According to r2SCAN on r2SCAN+rVV10 geometries, an F atom (bonded to Si; F-Si 1.69 Å; one of 3 alike) of intact adsorbed SiF4 on amorphous Al2O3 with 7.2 OH per nm² (coverage 0.90 per nm²) (remark: one small patch, and a learned potential made the glass; the surface is metastable, as it has a lower form; a bond of the surface opens) has a Q_Bader of F (ground state) of -0.87 e, a net Bader charge of the core-ionized fluorine atom, core-hole charge included of -0.06 e, a gain in QTAIM electron population of the adsorbate due to the core hole (exaggerates the charge transfer) of 0.12 and a difference between the highest and lowest initial-state F 1s shifts of like atoms of 0.43 eV.

According to r2SCAN on r2SCAN+rVV10 geometries, an F atom (bonded to Cl; accepting an H bond from N; one of 3 alike) of intact adsorbed ClF3 on amorphous Si3N4 with 4.3 NH2 and 4.3 NH per nm² (coverage 0.86 per nm²) (remark: one small patch, and a learned potential made the glass; the surface is metastable, as it has a lower form; at best metastable, as a reacted form is lower) has a Q_Bader of F (ground state) of -0.53 e and a difference between the highest and lowest initial-state F 1s shifts of like atoms of 0.16 eV.

At the r2SCAN on r2SCAN+rVV10 geometries level, an F atom (bonded to P; one of 5 alike) of intact adsorbed PF5 on α-cristobalite SiO2(101) with 4.9 single silanols per nm² (coverage 0.61 per nm²) (remark: at best metastable, as a reacted form is lower) shows a Q_Bader of F (ground state) of -0.80 e, a net Bader charge of the core-ionized fluorine atom, core-hole charge included of 0.01 e, a gain in QTAIM electron population of the adsorbate due to the core hole (exaggerates the charge transfer) of 0.07 and a difference between the highest and lowest initial-state F 1s shifts of like atoms of 0.27 eV.

At the r2SCAN on r2SCAN+rVV10 geometries level, an F atom (bonded to Hf; one of 2 alike) of intact adsorbed HfF4 on Mo(110) surface with a 1/2 ML (2×1) oxygen overlayer in threefold sites (coverage 0.89 × 10¹⁴ cm⁻²) shows a Q_Bader of F (ground state) of -0.67 e, a net Bader charge of the core-ionized fluorine atom, core-hole charge included of 0.05 e and a gain in QTAIM electron population of the adsorbate due to the core hole (exaggerates the charge transfer) of 0.33.

At the r²SCAN level, F bound to the Ti vacancy in titanium disilicide (space group Cmcm) (F coordination: 1 Si, host Si off-site) shows a Bader charge on F of -0.96 e and a V_Bader(F) of 9.3 Å³.

According to r²SCAN, interstitial F in CoAl (space group Pm-3m) (most stable site, F next to 2 Al and 2 Co) (remark: run without spin, though r2SCAN would give the crystal moments) has a Bader charge on F of -0.97 e and a V_Bader(F) of 8.0 Å³.

At the r2SCAN on r2SCAN+rVV10 geometries level, an F atom (bonded to W, and to Zn of the surface) of intact adsorbed WF6 on clean amorphous InGaZnO₄ (coverage 0.86 × 10¹⁴ cm⁻²) (remark: one small patch, and a learned potential made the glass; partly dissociated, with a bond stretched by over 18%; a bond of the surface opens) shows a Q_Bader of F (ground state) of -0.73 e, a net Bader charge of the core-ionized fluorine atom, core-hole charge included of -0.05 e and a gain in QTAIM electron population of the adsorbate due to the core hole (exaggerates the charge transfer) of 0.16.

At the r2SCAN on r2SCAN+rVV10 geometries level, an F atom (bonded to Hf of the surface) of reacted XeF2 (split into Xe (with no bond to the surface) and 2 × F (on Hf)) on amorphous HfO₂ surface with OH at an areal density of 6.7 nm⁻² (coverage 0.84 × 10¹⁴ cm⁻²) (remark: one small patch, and a learned potential made the glass; other products may be lower) shows a Q_Bader of F (ground state) of -0.74 e, a net Bader charge of the core-ionized fluorine atom, core-hole charge included of 0.02 e and a gain in QTAIM electron population of the adsorbate due to the core hole (exaggerates the charge transfer) of 0.24.